DFT results

formula  symmetry  functional  electronic density of states near the Fermi level (within about 0.4 eV) [states/eV per atom]
monoclinic Ni3Si2Ge2  Cm  DFT-LDA  0.343